Computed values

dissociative electron ionisation of an isolated Ni(O)H molecule into NiH⁺, atomic oxygen and 2 outgoing electrons | CCSD(T)//ωB97X-D3(BJ) (remark: not checked against measurements; a ground state's spin is unsure) | E_th (thermochemical, 0 K) 11.58 eV
neutral loss of O2CH on electron ionization of gaseous ZrCl3(O2CH) (products: ZrCl3⁺ + O2CH + 2 e⁻) | ωB97M-V//ωB97X-D3(BJ) (remark: not checked against measurements) | E_th (thermochemical, 0 K) 13.18 eV
the gas-phase dissociative ionization e⁻ + SiMe2(NMe2) → SiMe(NMe2) + CH3⁺ + 2 e⁻ | B2GP-PLYP-D3(BJ)//ωB97X-D3(BJ) (remark: not checked against measurements) | E_th (thermochemical, 0 K) 11.79 eV
dissociative (e,2e) reaction of gas-phase SnH(NH2)2 leading to neutral Sn(NH2)2 and the H⁺ ion | CCSD(T)//ωB97X-D3(BJ) (remark: not checked against measurements) | E_th (thermochemical, 0 K) 14.61 eV
gas-phase dissociative electron attachment e⁻ + RuCpH → RuCp⁻ + H | B2GP-PLYP-D3(BJ)//ωB97X-D3(BJ) (remark: not checked against measurements; a ground state's spin is unsure) | E_th (thermochemical, 0 K) 2.78 eV
Cl atom elimination from SnCl(NH2)3 upon gas-phase electron capture to leave the Sn(NH2)3⁻ anion | B2GP-PLYP-D3(BJ)//ωB97X-D3(BJ) (remark: not checked against measurements) | E_th (thermochemical, 0 K) 1.87 eV
gas-phase dissociative electron attachment e⁻ + Al(OEt) → Al⁻ + OEt | CCSD(T)//ωB97X-D3(BJ) (remark: not checked against measurements; a structure keeps a stray imaginary mode) | E_th (thermochemical, 0 K) 4.64 eV
the gas-phase dissociative ionization e⁻ + GaH2(NMe3) → GaH2 + NMe3⁺ + 2 e⁻ | ωB97M-V//ωB97X-D3(BJ) (remark: not checked against measurements) | E_th (thermochemical, 0 K) 8.61 eV
gas-phase dissociative electron attachment e⁻ + GaHMe2 → GaMe2 + H⁻ | PBE0-D3(BJ)//ωB97X-D3(BJ) (remark: not checked against measurements) | E_th (thermochemical, 0 K) 2.70 eV
gas-phase dissociative ionization e⁻ + Ru(CO)3(py) → Ru(CO)3 + pyridine⁺ + 2 e⁻, py: pyridine | B2GP-PLYP-D3(BJ)//ωB97X-D3(BJ) (remark: not checked against measurements) | E_th (thermochemical, 0 K) 10.95 eV
gas-phase dissociative ionization e⁻ + GaMe2(tBu) → GaMe2 + tBu⁺ + 2 e⁻ | B2GP-PLYP-D3(BJ)//ωB97X-D3(BJ) (remark: not checked against measurements) | E_th (thermochemical, 0 K) 9.45 eV
reaction VBr2(g) + e⁻ → VBr(g) + Br⁻(g) | B2GP-PLYP-D3(BJ)//ωB97X-D3(BJ) (remark: not checked against measurements) | E_th (thermochemical, 0 K) 0.91 eV